Computed values

K4Pd3Se2 (space group P-3m1)
functional: DFT (r2SCAN)
bulk modulus B0: 27 GPa

Ti4CoGa (space group P4/mcc), no spin
functional: DFT (r2SCAN)
bulk modulus B0: 131 GPa

MgZnWO5 (space group C2/c, No. 15)
functional: DFT (r2SCAN)
bulk modulus B0: 61 GPa

Tl2PdSnSe4 (space group I4/mcm, No. 140)
functional: DFT (r2SCAN)
bulk modulus B0: 28 GPa

Na3Ga3Te2O12 garnet
functional: DFT (r2SCAN)
bulk modulus B0: 115 GPa

alpha-MnTe (space group P63/mmc)
functional: DFT (r2SCAN)
bulk modulus B0: 54 GPa
expt.: bulk modulus 54 GPa

Sr3LuHfO5N (space group Cc, No. 9)
functional: DFT (r2SCAN)
bulk modulus B0: 101 GPa

Ca2Zr3Ge4 (space group P41212, No. 92)
functional: DFT-PBEsol
bulk modulus B0: 93 GPa

TaFeAs (space group F-43m, No. 216)
functional: DFT (r2SCAN)
bulk modulus B0: 213 GPa

Sc4HfSiO4(AsO4)4 (space group Imma, No. 74)
functional: DFT (r2SCAN)
bulk modulus B0: 175 GPa

CaNiSi (space group P4/nmm, No. 129)
functional: DFT (r2SCAN)
bulk modulus B0: 68 GPa

RbBaHf6N9 (space group P312, No. 149)
functional: DFT (r2SCAN)
bulk modulus B0: 146 GPa

TiBBi (space group Cmcm, No. 63)
functional: DFT (r2SCAN)
bulk modulus B0: 44 GPa

Y3SiTe2 (space group C2/m)
functional: r²SCAN+rVV10
bulk modulus B0: 67 GPa

Hf11Mn2Os8Ir3 (space group P-3m1)
functional: DFT (r2SCAN)
bulk modulus B0: 225 GPa

ordered Sn0.5Ge0.5Te (space group P21/c, No. 14)
functional: DFT (r2SCAN)
bulk modulus B0: 19 GPa